Simulation summary

PBEsol with spin–orbit coupling predicts that ScIr$_2$In in P4/mmm, tetragonal has a plasma energy of 2.9 eV, a root mean square Fermi speed of 0.53 ×10⁶ m/s, a states of both spins at Fermi level of 0.19 per eV per atom, an electron phonon coupling lambda of 0.10, a transport electron phonon coupling of 0.10 and a phonon energy below which half of the transport coupling lies of 13 meV.